Computed values

* Cu at the Σ3(111)[1-10] coherent twin boundary in fcc Ir, substituting for Ir, 5.21 solute atoms per nm²: r²SCAN shortest Cu-Ir distance 2.70 Å, Bader charge of the Cu solute 0.37 e, expansion normal to the boundary, relative to the clean one -0.06 Å